Simulation summary

r2SCAN ΔSCF on r2SCAN+rVV10 geometries gives a surface Ru atom (bonded to O and 9 Ru, and to Cl of the adsorbate; 1.1 Å below the adsorbate-free surface's top heavy atom; one of 2 alike) beside intact adsorbed WOCl4 on Ru(0001) surface with a 1/4 ML p(2×2) oxygen adlayer in hcp hollow sites (adsorbed at an areal density of 0.99/nm²) (remark: its lab check passed, but had no case like this; at best metastable, as a reacted form is lower) a core-level Ru 3d5/2 binding energy (from the Fermi level, calibrated to one measured line) of 280.14 eV, a core-level Ru 3d5/2 binding-energy shift (relative to the substrate's own line) of 0.14 eV, an initial-state part of the Ru 3d5/2 shift (relative to the substrate's own line) of 0.19 eV and a final-state (screening) part of the Ru 3d5/2 shift (relative to the substrate's own line) of -0.05 eV.

PBEsol ΔSCF on r2SCAN+rVV10 geometries predicts that a Ru atom (bonded to 6 C, and to 4 Rh of the surface) of intact adsorbed RuCp2 on clean Rh(111) surface (adsorbed at an areal density of 1.01/nm²) (remark: its lab check passed, but had no case like this; partly dissociated, with a bond stretched by over 18%; its calibration, in a metal, may not carry over; at best metastable, as a reacted form is lower; less sure for a transition metal in a compound) has a core-level Ru 3d5/2 binding energy (from the Fermi level, calibrated to one measured line) of 279.75 eV.

RPBE ΔSCF on r2SCAN+rVV10 geometries gives a Ru atom (in O2Ru; bonded to 2 O, and to 2 Ti of the surface) of reacted RuO4 (split into ORu (on Ti) and 3 × O (on Ti)) on clean Ti(0001) surface (adsorbed at an areal density of 0.84/nm²) (remark: its lab check passed, but had no case like this; its calibration, in a metal, may not carry over; other products may be lower; less sure for a transition metal in a compound) a core-level Ru 3d5/2 binding energy (from the Fermi level, calibrated to one measured line) of 279.07 eV.

PBEsol ΔSCF on r2SCAN+rVV10 geometries predicts that a Ru atom (in HORu; bonded to O, and to O of the surface) of the adsorbed product of the step O-Ru(C5H5)* + H2O + H2O → O-Ru(OH)* + CpH + H2O (earlier: RuCp2 binds at O-H and loses Cp as CpH) on α-cristobalite SiO<sub>2</sub>(101) surface with 4.9 single silanol groups per nm² (adsorbed at an areal density of 0.61/nm²) (remark: its lab check passed, but had no case like this; its calibration, in a metal, may not carry over; the product may have lower forms; less sure, as electrons probably drifted into a level that the hole pulls down; about the mean of a spin-split line; functionals disagree widely; less sure for a transition metal in a compound) has a core-level Ru 3d5/2 binding energy (from the vacuum level of the adsorbate-free surface, calibrated to one measured line) of 287.77 eV.